Computed values

DFT-r2SCAN gives calcite (CaCO$_{3}$) a lattice constant a of 5.003 Å and a cell length c of 16.97 Å. In experiments on it, a = 4.99, c = 17.002 Å (trigonal).

DFT-r2SCAN predicts that rhombohedral ordered Hf$_{0.2}$Zr$_{0.6}$Ti$_{0.2}$N [No. 160] has a lattice constant a of 3.193 Å and a cell length c of 38.99 Å.